{"formula": "tetragonal Zr₂N", "sg": "P4₂/mnm, no. 136", "xc": "r2SCAN", "resistivity–mean free path product along the worst axis [×10⁻¹⁶ Ω m²]": 24.6}
{"formula": "painite (CaAl₉ZrO₁₅(BO₃))", "xc": "r2SCAN", "conduction-band density-of-states effective mass [m0]": 1.1, "conduction-band effective DOS at 300 K [cm⁻³]": 3e+19, "energy separation between the two lowest conduction bands [eV]": 0.45, "effective hole mass [m0]": 8.4, "m*_DOS,h [m0]": 16, "VB effective density of states at 300 K [cm⁻³]": 1.6e+21}
{"formula": "triclinic C₁₀H₁₈O₄Pb", "sg": "P1̄, no. 2", "xc": "r2SCAN+rVV10", "G-modulus [GPa]": 6.7, "elastic modulus [GPa]": 17.2, "Poisson's ratio": 0.29, "ρ_calc [g cm⁻³]": 2.35, "bulk modulus −V(∂P/∂V) [GPa]": 13.5, "elastic anisotropy (universal index)": 1.7}
{"formula": "monoclinic Au(NO₂)(NO₃)₄", "sg": "P2₁/c, no. 14", "xc": "r2SCAN+rVV10", "effective mass of electrons [m0]": 15.00}
{"formula": "tetragonal SrSc₂Pd₃", "sg": "P4/mmm, no. 123", "xc": "r2SCAN", "ε″ (interband, 3 eV)": 5.6, "ε″ (interband, 5 eV)": 10}
{"formula": "tetragonal Ti₂Ni₂Rh", "sg": "P4/mbm, no. 127", "xc": "r2SCAN", "minimum Ni–Ni interatomic distance [angstrom]": 2.38, "nearest-neighbour bond length d(Ti–Ni) [angstrom]": 2.39, "nearest-neighbour bond length d(Ni–Rh) [angstrom]": 2.66}
{"formula": "trigonal NaCaNi", "sg": "P3̄m1, no. 164", "xc": "r2SCAN", "mean Bader atomic volume of sodium [Å^3]": 28.9, "mean Bader atomic volume of calcium [Å^3]": 32.3, "mean Bader atomic volume of nickel [Å^3]": 28.3}
{"formula": "SrInF5", "sg": "C2/c", "xc": "HSE06", "calculated direct band gap [eV]": 6.85, "calculated band gap with SOC [eV]": 6.85}
{"formula": "Li2PbUCl8", "sg": "P-1", "xc": "r2SCAN+U shifted to the HSE06 gap", "long-wavelength index of refraction": 1.75, "ε_inf": 3.06, "refractive index n (λ = 589 nm)": 1.78, "zero-frequency electronic birefringence Δn(0)": 0.078, "Δn(589 nm)": 0.087, "Abbe number (ν_d)": 31}
{"formula": "orthorhombic Sc₂TaRu₃", "sg": "Cmmm, no. 65", "xc": "r2SCAN", "reflectance at a wavelength of 450 nm [%]": 49, "reflectance at a wavelength of 550 nm [%]": 49, "reflectance at a wavelength of 633 nm [%]": 53, "reflectance at a wavelength of 650 nm [%]": 54}
{"formula": "monoclinic TaFe₆Al₅", "sg": "P2/m, no. 10", "xc": "r2SCAN", "largest on-site spin moment (sphere-integrated) [μ_B]": 2.05, "total energy of the lowest non-AM ordering minus that of the lowest AM ordering [meV per magnetic atom]": -46}
{"formula": "trigonal KPuVCl₆", "sg": "P3̄1c, no. 163", "xc": "r2SCAN+U+rVV10", "magnetic polarization J [T]": 0.36}
{"formula": "rhombohedral CsK₂Mo₃F₁₂", "sg": "R3̄m, no. 166", "xc": "HSE06", "magnitude of the largest Mo magnetic moment within atomic spheres [μ_B]": 1.69}
{"formula": "tetragonal Hf₂MnGa", "sg": "P4/mmm, no. 123", "xc": "r2SCAN", "magnetic moment [μB per atom]": 0.00}
{"formula": "monoclinic Li₃DyY₂S₆", "sg": "C2/m, no. 12", "xc": "r2SCAN", "effective mass of electrons [m0]": 0.49}
{"formula": "monoclinic LiAgCuF₆", "sg": "C2/c, no. 15", "xc": "r2SCAN", "conduction-band density-of-states effective mass [m0]": 7.3, "conduction-band effective DOS at 300 K [cm⁻³]": 5e+20, "gap to the next-higher conduction band in the same spin channel [eV]": 0.08, "effective hole mass [m0]": 4.5, "m*_DOS,h [m0]": 3.6, "VB effective density of states at 300 K [cm⁻³]": 1.7e+20}